First-principles data

## Au<sub>8</sub>InSn<sub>2</sub> in C2/m, (001) plane strained biaxially by -2.25%, remaining dimensions unchanged
HISS results
calculated band gap: 0.00 eV